{"compound": "Rh3Ta2Mg", "space_group": "P4/mmm", "method": "DFT (r2SCAN)", "R at λ = 450 nm [%]": 51, "R at λ = 550 nm [%]": 54, "R at λ = 633 nm [%]": 56, "R at λ = 650 nm [%]": 56}